Simulation summary

monoclinic BaPTe3 (P2_1/c) by r2SCAN+rVV10 -> electrons per atom (filled shells, Ba 5p) 6.0, band centre from the valence band top (filled shells, Ba 5p) -12.89 eV, electrons per atom (filled shells, P 3p) 3.2, band centre from the valence band top (filled shells, P 3p) -5.45 eV, electrons per atom (filled shells, Te 5s) 1.9, band centre from the valence band top (filled shells, Te 5s) -10.22 eV
AuGaSe2 (P42/m) by r2SCAN+rVV10 shifted to the HSE06 gap -> onset of direct absorption at 1 per μm 3.45 eV, computed onset above band gap 0.66 eV, onset of direct absorption at 10 per μm 3.73 eV, direct absorption at 589 nm 0.00 per μm, efficiency of an ideal solar cell 0.5 μm thick by direct absorption 1.1 %
MgZrInGa (Pmmm) by r2SCAN -> elastic constant (C44) 61.1 GPa, elastic constant (C55) 61.1 GPa, elastic constant (C66) 57.9 GPa
tetragonal intermetallic SrTaNbIr2 (I-4m2) by r2SCAN -> interband ε2 (0.5 eV) 30, interband ε2 (0.75 eV) 40, interband ε2 (1 eV) 28, interband ε2 (1.25 eV) 16, interband ε2 (1.5 eV) 14, interband ε2 (2 eV) 14
monoclinic BaCI2N2Sr (Cm) by r2SCAN+rVV10 -> nearest neighbours (C–N) 1.23 Å, nearest neighbours (Sr–N) 2.67 Å, nearest neighbours (Ba–N) 2.77 Å, nearest neighbours (Sr–I) 3.33 Å, nearest neighbours (Ba–I) 3.39 Å
LiGe (I41/a) by r2SCAN -> energy of formation -0.30 eV/atom
cubic yttrium aluminum sulfide Y3Al5S12 (Ia-3d) by r2SCAN -> elastic constant (C11) 128 GPa, elastic constant (C12) 62.5 GPa, elastic constant (C44) 48.0 GPa
orthorhombic magnesium selenide MgSe (Pmmn) by r2SCAN+rVV10 -> hole mass (along a) 0.58 m_e, hole mass (along c) 3.7 m_e, hole mass (along b) 16 m_e
FrH2 (C2/m) by r2SCAN+rVV10 shifted to the HSE06 gap -> refractive index at long wavelengths 1.72, electronic permittivity 2.97, refractive index at 589 nm 1.79, birefringence at long wavelengths 0.046, birefringence at 589 nm 0.056, Abbe number 13
cubic titanium copper nitride Ti4Cu2N (Fd-3m) by r2SCAN -> electrons per atom (filled shells, Ti 3d) 2.9, band centre from the Fermi level (filled shells, Ti 3d) -1.86 eV, electrons per atom (filled shells, Cu 3d) 9.6, band centre from the Fermi level (filled shells, Cu 3d) -3.79 eV, electrons per atom (filled shells, N 2p) 4.2, band centre from the Fermi level (filled shells, N 2p) -4.94 eV
monoclinic Sb8Se24Sn5Tl4 (C2/m) by r2SCAN+rVV10 -> mean Bader basin volume (Tl) 29.1 Å³, mean Bader basin volume (Sn) 17.2 Å³, mean Bader basin volume (Sb) 23.5 Å³, mean Bader basin volume (Se) 30.7 Å³
CaSnS2 (Pmn21) by r2SCAN + spin-orbit coupling -> r2SCAN gap with the coupling 0.70 eV
orthorhombic AsCs2H (Cmcm) by r2SCAN+rVV10 -> quadrupole coupling size (As) 212 MHz, highest NQR line (As) 106 MHz, field gradient Vzz (H) 1.42 ×10²¹ V/m², field gradient's asymmetry (H) 0.00, quadrupole coupling size (H) 0.098 MHz, highest NQR line (H) 0.073 MHz
tetragonal ordered RbCaSb0.5P0.5 (P4mm), 121Sb nuclear gamma resonance (NGR) spectrum by r2SCAN+rVV10 -> isomer shift against InSb (Sb) 1.41 mm/s, quadrupole coupling (Sb) -3.17 mm/s, field gradient Vzz (Sb) 7.22 ×10²¹ V/m², field gradient's asymmetry (Sb) 0.00
monoclinic C4H6O7Sr (P2_1) by HSE06 -> computed band gap 6.52 eV
orthorhombic scandium platinum germanide ScPtGe (Pnma) by r2SCAN -> interband ε2 (0.5 eV) 33, interband ε2 (0.75 eV) 21, interband ε2 (1 eV) 24, interband ε2 (1.25 eV) 22, interband ε2 (1.5 eV) 18, interband ε2 (2 eV) 12